DFT results

monoclinic C₁₀H₆In₂F₄N₄ [C2/m]
functional: SCAN0
computed E_gap: 5.35 eV

rhombohedral RbCeS₂ [R-3m], sheared by +4.5% between the [11-20] and [0001] axes
functional: r2SCAN+SOC
computed E_gap: 0.52 eV

Ba2AuCuP2 [P-6m2], at 6 GPa
functional: HSE
computed E_gap: 0.00 eV

Ru2CuAl6 [Immm], on the lattice of Ag2CuAl6
functional: HSE
computed E_gap: 0.00 eV

monoclinic Cu₃BiTe₄ [C2/m]
functional: r²SCAN
computed E_gap: 0.00 eV

SnSi4Ge4C [Cm], +2.25% biaxial strain in the (100) plane
functional: DFT-LDA
computed E_gap: 0.00 eV

trigonal Mg₂Hg₆S₅Se₃ [P3m1], ε_biax = -1.2% in the (11-20) plane
functional: HSE
computed E_gap: 0.38 eV

orthorhombic Mg₄CuSe₅ [Immm]
functional: HSE
computed E_gap: 0.00 eV

Cs4Ca4AsPSb2 [Aem2], at 3 GPa
functional: PBE0
computed E_gap: 3.05 eV

tetragonal Be₂STe [I-42d]
functional: GW (G0W0@HSE06)
computed E_gap: 3.54 eV

triclinic C₁₆H₂₄Cl₂N₂O₄ [P-1], ε_biax = -2% in the (001) plane
functional: HISS
computed E_gap: 2.96 eV

monoclinic TiMnO₄ [P2₁/c], ε_biax = +1% in the (001) plane
functional: r²SCAN
computed E_gap: 0.99 eV

hexagonal Pb₃Si₃N₈ [P-6]
functional: PBEsol0
computed E_gap: 1.96 eV

rhombohedral Fe₇Re₆ [R-3m]
functional: HSE
computed E_gap: 0.00 eV

monoclinic TaPt₃Se₈ [C2/m], uniaxial [001] strain of -0.8%
functional: rVV10
computed E_gap: 0.00 eV

monoclinic In₂AlGa₅P₆As₂ [Pm], lattice fixed to that of In₂AlGa₅P₆Sb₂
functional: PBEsol0
computed E_gap: 1.89 eV

orthorhombic CdHg₃STe₃ [Amm2], +2% equibiaxial strain in (001), other strain components zero
functional: PBE0
computed E_gap: 0.65 eV

tetragonal Ta₅Mn₄Ni [P4/mmm], ε_biax = +2% in the (001) plane
functional: PBEsol+DMFT
computed E_gap: 0.00 eV

tetragonal Hf₃Ru₂Ni [I4/mmm], I4/mmm configuration, 67% heteroatomic pairs
functional: HSE
computed E_gap: 0.00 eV

SrB2S4 [R-3], +1% biaxial strain in the (0001) plane
functional: HSE
computed E_gap: 4.03 eV

Cd3HgS4 [R3m]
functional: DFT-LDA
computed E_gap: 0.26 eV

monoclinic PbSn₄HgSe₆ [P2/m], +3% equibiaxial strain in (010), other strain components zero
functional: HSE
computed E_gap: 0.00 eV

tetragonal Mn₄Al₄Si₃Ge [I4mm], non-spin-polarized
functional: r²SCAN
computed E_gap: 0.00 eV

tetragonal Pb₃HgTe₄ [P4/mmm], at a pressure of 8 GPa
functional: HSE
computed E_gap: 0.00 eV

rhombohedral Mg₅SSeTe₃ [R3m], uniaxial [1-100] strain of +2.4%
functional: r2SCANh
computed E_gap: 2.69 eV

monoclinic Bi₂InO₄F [C2/m], ε_biax = +0.8% in the (001) plane
functional: DFT-LDA
computed E_gap: 2.19 eV

Sr2LuInTe4 [P2/m], on the lattice of Sr2LaInTe4
functional: r²SCAN
computed E_gap: 0.40 eV

monoclinic KMgCuSe₂ [P2/c]
functional: HLE16
computed E_gap: 3.52 eV

trigonal GaAlAsSb [P3m1]
functional: HSE03
computed E_gap: 0.00 eV

orthorhombic TaNb₂Cr₂N₅ [Imm2], at a pressure of 5 GPa
functional: r²SCAN
computed E_gap: 0.00 eV

MgPdNiIn [F-43m]
functional: GGA-PBEsol
computed E_gap: 0.00 eV

Au4Ag2In3 [C2/m]
functional: DFT-LDA
computed E_gap: 0.00 eV